Task: estimate the r2SCAN+rVV10 result for Mn₄Li₃CsSb₄ [I4mm, #107].
Answer: energy of formation -0.48 eV per atom

Task: estimate the r2SCAN meta-GGA result for Fe₈Mn₄Y [Fmm2, #42].
Answer: net moment 1.48 μB per atom

Q: What does r2SCANh give for PdPbCs₂Cl₆ [Fm3̄m, #225]?
A: The theoretical least direct gap is 1.59 eV and the density is 4.33 g/cm³.

Task: estimate the r2SCAN meta-GGA result for AlMn₄V₂As [P4/mmm, #123].
Answer: bulk modulus 94 GPa